First-principles data

(100)-oriented Zr$_{2}$NbPd surface (#123), outermost layer NbPd, subsurface 2 Zr and, on the other side, outermost layer 2 Zr, subsurface NbPd
functional: r²SCAN
mean surface energy: 2.13 J/m²
mean tensile surface stress averaged over directions: 1.1 N/m

rutile TiO$_{2}$, magnesium at the titanium position
functional: HSE06
remark: sensitive to the host's soft mode
transition level above valence band (0/-2): 0.40 eV
transition level below conduction band (0/-2): 2.99 eV

RaPb$_{2}$P$_{2}$ (#166)
functional: r²SCAN+rVV10
exfoliation energy: 28.4 meV/Å²
exfoliation energy: 90 meV/atom
layer ionisation energy: 4.13 eV
layer electron affinity: 3.00 eV

V$_{0.25}$Ge$_{0.75}$O$_{2}$ (#136), statistically disordered mixed crystal
functional: r²SCAN+U
mean nearest neighbour distances (V–O): 1.92 Å
mean nearest neighbour distances (Ge–O): 1.89 Å

Bi$_{2}$GeO$_{5}$ (#36), nitrogen at the oxygen position, site 4a at 0 0.42 0.77, in the growth that favours it most
functional: r²SCAN with HSE06 band edges
formation energy with Fermi level at valence band top (charge +1): 2.42 eV
formation energy with Fermi level at valence band top (charge 0): 3.11 eV
formation energy with Fermi level at valence band top (charge -1): 4.41 eV

LiGaW$_{2}$O$_{8}$ (#13), terbium at the lithium position
functional: DD-RSH-CAM
remark: 4f levels left out
transition level above valence band (+2/+1): 4.32 eV
transition level below conduction band (+2/+1): 1.58 eV
transition level above valence band (+1/0): 4.89 eV
transition level below conduction band (+1/0): 1.01 eV

(10$\bar{1}$4)-oriented CaAg$_{4}$Sb$_{2}$ surface (#166), outermost layer Ag, subsurface Ag and Sb
functional: r²SCAN
surface energy: 0.6 J/m²

alpha-V$_{2}$O$_{5}$ (#59), cobalt at the vanadium position, in the growth that favours it most
functional: r²SCAN+rVV10 with HSE06 band edges
remark: further charges may be stable
formation energy with Fermi level in mid gap: 2.73 eV

L12 Pt3Zn (Pm-3m), (110) surface, ending in half a plane of Pt over PtZn
functional: r²SCAN
surface energy: 1.8 J/m²

(100)-oriented Zr$_{6}$Zn$_{5}$Ga surface (#71), outermost layer Zr$_{6}$Zn$_{5}$Ga, subsurface Zr$_{6}$Zn$_{5}$Ga
functional: r²SCAN
work function: 4.2 eV

(010)-oriented YBiO$_{4}$ surface (#15), outermost layer 2 O, subsurface Y
functional: r²SCAN
tensile surface stress averaged over directions: 1.2 N/m

Bi7Ta3O18 (P1)
functional: r²SCAN
nearest neighbours (Ta–O): 1.87 Å
nearest neighbours (Bi–O): 2.05 Å